Computed values

Compound & Symmetry & System & Theory & Mean outward shift of the defect site's first shell of neighbours [Å] & Largest shift of a host atom [Å] \\
\hline
CuZnCr$_4$S$_8$ & I-4m2, No. 119 & neutral S vacancy ($\mathrm{V_{S}}$) (next to 3 Cr and 1 Cu), simulation box of 28 atoms & r2SCAN & 0.251 & 0.553 \\